Simulation summary

Within r²SCAN, the Al2Ga2Yb(101) surface (I4/mmm, no. 139) (terminated by Yb over Al) is found to have an E_vac − EF of 2.73 eV.
Within r²SCAN, the In4AuPdSr2(100) surface (Amm2, no. 38) (terminated by a half-occupied layer of In over In and SrPd) is found to have an E_vac − EF of 4.23 eV.
the Ga5CoY(100) surface (P4/mmm, no. 123) (terminated by 3 Ga over YCoGa2) was studied in r²SCAN, where its E_vac − EF equals 4.64 eV.
the Pd3MnBa2Sb4(001) surface (P-4m2, no. 115) (terminated by a half-occupied layer of Ba over Pd) was studied in r2SCAN+rVV10, where its E_vac − EF equals 1.73 eV.
Within r²SCAN, the (101) surface of HfZrAu (I4mm) (ending in Zr over Hf) is found to have an E_vac − EF of 3.55 eV.
Within r²SCAN, the MoNb4Sb4(310) surface (I4/m, no. 87) (terminated by Sb (out of NbSb) over Nb, Sb, Nb (out of NbSb) and Mo) is found to have an E_vac − EF of 4.69 eV.
Within r²SCAN, the ordered Ta0.2Nb0.8C(011) surface (Immm, no. 71) (terminated by a half-occupied layer of Nb over C, Nb, C, Nb, C and Nb) is found to have an E_vac − EF of 3.05 eV.
Within r²SCAN, the In2Ca(10-10) surface (P63/mmc, no. 194) (terminated by In over In) is found to have an E_vac − EF of 4.14 eV.
Within r²SCAN, the (100) surface of MnIr2 (Cm) (ending in Mn over Ir) is found to have an E_vac − EF of 4.39 eV.
Within r²SCAN, the ordered Ba0.75Sr0.05Ca0.2(001) surface (P4/mmm, no. 123) (terminated by BaSr over 2 Ba) is found to have an E_vac − EF of 2.42 eV.
Within r²SCAN, the CaLiSi2(001) surface (Pnma, no. 62) (terminated by Si over Li) is found to have an E_vac − EF of 3.61 eV.
The (110) surface of L12 HfAl3 (Pm-3m) (ending in half a plane of HfAl over 2 Al) was studied in r²SCAN, where its E_vac − EF equals 4.08 eV.